DFT results

chalcopyrite AgAlTe<sub>2</sub>, Hf<sub>Ag</sub> defect, site fraction 1/10 by r2SCAN meta-GGA => a-axis lattice constant 6.387 Å, lattice parameter c 12.19 Å, avg. dopant–NN distance (4 neighbors) 2.820 Å, volume change per atom 1.178 %
α′-Ag<sub>3</sub>In, Al<sub>In</sub> defect, site fraction 1/8 by r2SCAN meta-GGA => a-axis lattice constant 4.169 Å, avg. dopant–NN distance (12 neighbors) 2.895 Å, volume change per atom -1.149 %
MnHfAs<sub>2</sub> (No. 164), P<sub>As</sub> defect (next to 6 Hf), with 25% phosphorus by GGA-PBEsol => a-axis lattice constant 3.637 Å, lattice parameter c 11.74 Å, avg. dopant–NN distance (6 neighbors) 2.542 Å, volume change per atom -3.797 %
ordered In<sub>0.25</sub>Ga<sub>0.25</sub>Al<sub>0.5</sub>P (No. 82), Cd<sub>Al</sub> defect (site 2 of 2), site fraction 1/10 by r2SCAN meta-GGA => a-axis lattice constant 5.601 Å, lattice parameter c 11.15 Å, avg. dopant–NN distance (4 neighbors) 2.537 Å, volume change per atom 1.019 %